ZrGeAs (P4/nmm, no. 129)
functional: DFT-r2SCAN
electronic density of states at the Fermi level N(E_F): 0.30 per eV per atom

ZnCuPtZr (F-43m, no. 216)
functional: DFT-r2SCAN
electronic density of states at the Fermi level N(E_F): 0.59 per eV per atom

U3MgTl4Te8 (R-3m, no. 166)
functional: r2SCAN+rVV10
electronic density of states at the Fermi level N(E_F): 0.20 per eV per atom

ZnFe5Nb4 (P4/mmm, no. 123)
functional: DFT-r2SCAN
electronic density of states at the Fermi level N(E_F): 0.54 per eV per atom

Y5Pb3 (P63/mcm)
functional: DFT-r2SCAN
electronic density of states at the Fermi level N(E_F): 0.50 per eV per atom

SnFe (C2/m, no. 12)
functional: DFT-r2SCAN
electronic density of states at the Fermi level N(E_F): 0.48 per eV per atom

SnPd2Sb (Pmma, no. 51)
functional: DFT-r2SCAN
electronic density of states at the Fermi level N(E_F): 0.37 per eV per atom

Al4Zn3 (C2/m, no. 12)
functional: DFT-r2SCAN
electronic density of states at the Fermi level N(E_F): 0.35 per eV per atom

Ir5Rh2Cr (I4/mmm, no. 139)
functional: DFT-r2SCAN
electronic density of states at the Fermi level N(E_F): 0.90 per eV per atom

Cu2Ni9Mn (P4/mmm, no. 123)
functional: DFT-r2SCAN
electronic density of states at the Fermi level N(E_F): 0.68 per eV per atom

SnPd12Sc3 (P4/mmm, no. 123)
functional: DFT-r2SCAN
electronic density of states at the Fermi level N(E_F): 0.52 per eV per atom

Al5Pd2TiHf2 (P4/mbm, no. 127)
functional: DFT-r2SCAN
electronic density of states at the Fermi level N(E_F): 0.44 per eV per atom

Y5Ge2B8 (P4/mbm, no. 127)
functional: DFT-r2SCAN
electronic density of states at the Fermi level N(E_F): 0.28 per eV per atom

Sn2AgGeTe4 (P2/m, no. 10)
functional: r2SCAN+rVV10
electronic density of states at the Fermi level N(E_F): 0.25 per eV per atom

Ta3Nb2B6 (Cmmm)
functional: DFT-r2SCAN
electronic density of states at the Fermi level N(E_F): 0.25 per eV per atom

PtCoLa2Ge4 (Amm2, no. 38)
functional: DFT-r2SCAN
electronic density of states at the Fermi level N(E_F): 0.41 per eV per atom